Simulation summary

* V₃O₅(OH) [Cm, monoclinic]: r2SCAN enthalpy of formation -2.43 eV/atom
* Ag₂MnCl₄ [P-3m1, trigonal]: r2SCAN+U+rVV10 enthalpy of formation -0.97 eV/atom
* PbNbS₂ [P6₃/mmc, hexagonal]: r2SCAN enthalpy of formation -1.05 eV/atom
* TlSmS₂ [R-3m, rhombohedral]: PBE enthalpy of formation -1.48 eV/atom
* LaCo4Si4 [I4/m]: PBE enthalpy of formation -0.60 eV/atom
* FeW₄N₆ [P-3m1, trigonal]: r2SCAN enthalpy of formation -0.30 eV/atom
* Y₂AlO₃Cl₃ [C2/m, monoclinic]: r2SCAN+D4 enthalpy of formation -3.13 eV/atom
* Nb₂Re₂N₃ [P6₃/mmc, hexagonal]: PBE enthalpy of formation -0.62 eV/atom
* ZnMn₄Fe₂O₇ [P-1, triclinic]: r2SCAN+U enthalpy of formation -1.76 eV/atom
* RaTi₂As₂O [P4/mmm, tetragonal]: r2SCAN enthalpy of formation -1.77 eV/atom
* LiPt₃B [P-62m, hexagonal]: r2SCAN enthalpy of formation -0.55 eV/atom
* Na₃CuSeCl₂ [P6₃/mmc, hexagonal]: r2SCAN+rVV10 enthalpy of formation -1.52 eV/atom
* PuNiGa [P-62m, hexagonal]: r2SCAN enthalpy of formation -0.51 eV/atom
* Cs₂HfO₃ [Cmcm, orthorhombic]: PBE enthalpy of formation -2.45 eV/atom
* MnVO₃-I: r2SCAN+U enthalpy of formation -2.33 eV/atom
* Rb2Ti2O5 [C2/m]: r2SCAN+rVV10 enthalpy of formation -2.95 eV/atom
* sodium orthoniobate [P2/c, monoclinic]: PBE enthalpy of formation -2.20 eV/atom
* Be₂H₂O [I-4m2, tetragonal]: r2SCAN enthalpy of formation -1.15 eV/atom
* Ti₂Mn₄Au₃ [P4/nmm, tetragonal]: r2SCAN enthalpy of formation -0.34 eV/atom
* OsVF8 [P2/c]: r2SCAN+U enthalpy of formation -2.38 eV/atom
* Sc₃PS₃ [Pm-3m, cubic]: r2SCAN+rVV10 enthalpy of formation -1.96 eV/atom
* LaAu2 [P6/mmm]: r2SCAN enthalpy of formation -0.89 eV/atom
* TlAlO₂ [Fd-3m, cubic]: HSE06 enthalpy of formation -2.12 eV/atom
* YTa₄C₅ [I4/m, tetragonal]: r2SCAN enthalpy of formation -0.62 eV/atom